Simulation summary

adsorbate-free Ir(111), surface Ir atom (bonded to 9 Ir, and to Cl and Si of the adsorbate; 0.1 Å above the adsorbate-free surface's top heavy atom) beside reacted SiHCl3 (split into Cl2Si (on Ir), H (on Ir) and Cl (on Ir)), adsorbed at an areal density of 0.98/nm² by PBEsol ΔSCF on r2SCAN+rVV10 geometries (remark: its lab check passed, but had no case like this; other products may be lower) -> Ir 4f7/2 binding energy (referenced to the Fermi level, calibrated to one measured line) 60.48 eV, Ir 4f7/2 CLS relative to the substrate component -0.33 eV
non-crystalline SiO2 with 4.1 surface OH groups per square nanometer, H2O adsorbed on a full inhibitor layer of 1,2,4-triazole (bound by triazole + OH* → C2H2N3* + H2O; 3.4 per nm²), 1.45 nm² periodic slab model by HSE06-D3(BJ)//r2SCAN+rVV10 (remark: r2SCAN+rVV10 missed its lab check on layers' densities and losses; one patch of a glass that a learned potential made; the slab has a lower form) -> E_ads of the molecule (negative = bound) -0.58 eV
As on Ga's site near the interface of Al2O3 on As-terminated In0.5Ga0.5As(001), 2.2 Å into the In0.5Ga0.5As from interface 2, the lower As-terminated (001) face of In0.5Ga0.5As against Al2O3, at a site bonded to 4 As by HISS (remark: one site in one model; the same calculation in HSE06 missed its lab check) -> E(+1/0) − EV, with EV of In0.5Ga0.5As 0.46 eV
isolated system of one neutral argon atom and one neutral lead atom, lowest electronic state found, head-on collision, vs. center-of-mass energy by scalar-relativistic Hartree-Fock (remark: not checked against measurements; lacks spin-orbit coupling, which matters here) -> r_min(E = 1 eV) 2.502 Å, r_min(E = 3 eV) 2.173 Å, r_min(E = 10 eV) 1.818 Å, r_min(E = 30 eV) 1.502 Å, r_min(E = 100 eV) 1.164 Å
the reaction BH3* + F* → BH2* + HF* on Mo(111) by rev-vdW-DF2 (remark: this method missed its lab check) -> ETS − EIS, with the reactants adsorbed separately as the initial state 1.36 eV
a-InGaZnO4 model prepared by cooling at 3 K/ps, O atom (bonded to 2 In and 2 Zn at 1.98 to 2.24 Å), defect-free quenched configuration #2 by r2SCAN with semicore states (remark: such values missed their lab check; a learned potential made the glass) -> ¹⁷O NMR quadrupolar coupling parameter C_Q -2.22 MHz
diamond cubic Si [Fd-3m], substitutional Ni atom (Ni_{Si}), charge +1, spin 1/2, about C3v symmetry, nucleus: Si with 1 Ni at 2.29 Å and 3 Si at 2.35 to 2.39 Å, 2.29 Å from the atom with the most spin, mean of 3 alike by r2SCAN on HSE06 geometries (remark: sensitive to the k-mesh; rough, as it's sensitive to the k-mesh; the isotropic part lacks core polarization) -> Si-29 contact hyperfine constant -7.90 MHz, axial spin-dipolar term b of the ²⁹Si A-tensor (A∥ = a_iso + 2b) -3.16 MHz
HfO2 with the monoclinic P21/c structure and dual cation substitution by La (6.25%) and Mo (3.12%), fully relaxed, single Hf29La2MoO64 SQS by PBEsol (remark: not checked against measurements) -> relative energy with respect to the ferroelectric Pca2_1 phase -38.5 meV per formula unit
tetragonal BaTiO3, substitutional H impurity at the O site (H_{O}), 1b site, CN = 2 (Ti), d_avg = 2.05 Å by DD-RSH-CAM (remark: the perfect host is probably unstable at 0 K; this method missed its lab check on levels) -> emission FWHM at 300 K for hole capture in charge state 0 0.82 eV
the gas-phase reaction BF3(NH2Me) → BF3 + MeNH2 by ωB97M-V//PBE0-D3(BJ) (remark: this method missed its lab check) -> bond dissociation energy at 298 K (as an enthalpy) 106.6 kJ mol⁻¹, Gibbs free energy of reaction at 298 K and 1 bar 59 kJ mol⁻¹, Gibbs free energy of reaction at 500 K and 1 bar 26 kJ mol⁻¹, Gibbs free energy of reaction at 700 K and 1 bar -6 kJ mol⁻¹
isolated system of one neutral cadmium atom and one neutral cesium atom, lowest potential curve found, separated-atom asymptote set to zero by scalar-relativistic LDA (remark: not checked against measurements) -> interatomic potential at 2.4 Å 2.277 eV, interatomic potential at 2.6 Å 1.312 eV, interatomic potential at 2.8 Å 0.702 eV, interatomic potential at 3 Å 0.282 eV, interatomic potential at 3.25 Å -0.012 eV, interatomic potential at 3.5 Å -0.153 eV
bare Co(0001), surface Co atom (bonded to H and 9 Co, and to S of the adsorbate; 0.1 Å above the adsorbate-free surface's top heavy atom) beside reacted BuSH (split into C4H9S (on Co) and H (on Co)), coverage 1.19 per nm² by r2SCAN on r2SCAN+rVV10 geometries (remark: other products may be lower) -> Co Bader charge (ground state) 0.16 e, QTAIM charge of Co in the presence of the core hole, including the hole's charge 0.04 e, on-site spin magnetic moment μs of Co (ground state, no core hole) 1.67 Bohr magnetons, local spin magnetic moment on Co in the core-hole state 0.40 Bohr magnetons
reaction Al(acac)Cl2* → AlCl2* + acac* on Al-terminated θ-CuAl2(001), acac: acetylacetonate by rev-vdW-DF2 (remark: this method missed its lab check; DFT didn't follow the whole path) -> transition-state level on the energy profile, with the gas-phase reactant as zero -1.03 eV
reaction Ru(C2H5)Cp(CO)2* → Ru(C2H4)Cp(CO)2* + H* on Ru(0001) precovered with 5.0 C2H5 per nm², periodic surface cell of 1.59 square nanometres by rev-vdW-DF2 (remark: the layer rearranges into a higher form than its reference, and a lower one may exist; the search may have missed a lower arrangement of the layer) -> C-H bond length in the transition state (breaking bond) 1.51 Å, ν‡ (magnitude of the imaginary frequency, fixed slab) 780 1/cm, net Bader charge on the adsorbate in the activated complex -1.17 e, ZPE correction to the forward barrier -0.20 eV
the aqueous cleavage of the B-F bond of [B(OH)2F-F]⁻ by OH⁻, 3 further explicit waters, etchant at 1 mol/L, dissociative path by r2SCAN-D4/SMD//B3LYP-D4 (remark: this method missed its lab check; continuum solvation is poor at so high a charge) -> Gibbs free energy of activation ΔG‡ at 25 °C for the greatest climb from the reactants or any previously reached minimum 64.3 kJ mol⁻¹, decadic logarithm of the Eyring–Polanyi rate per bond in s⁻¹ at 25 °C with etchant at 1 mol dm⁻³ 1.5
RuCp2 adsorbed on Ru/Si-terminated CsCl-type RuSi(110) by detailed balance with unit sticking on optB88-vdW//rev-vdW-DF2 (remark: the same calculation in rev-vdW-DF2 missed its lab check on binding energies) -> base-10 logarithm of the desorption rate constant in s⁻¹ at 200 °C 9.7, base-10 logarithm of the desorption rate constant in s⁻¹ at 300 °C 10.7, base-10 logarithm of the desorption rate constant in s⁻¹ at 400 °C 11.4